Calculated properties

When the (B_{Si} + S_{O}) complex in alpha-quartz SiO2 (charge 0, spin 1/2, about C1 symmetry, nucleus: S with 1 Si at 2.09 Å, part of the defect and with the most spin) is calculated with hybrid DFT (HSE06) (remark: the isotropic part lacks core polarization), the A_iso(³³S) is 9.98 MHz and the anisotropic ³³S hyperfine parameter b (A∥ = a + 2b) is 83.4 MHz.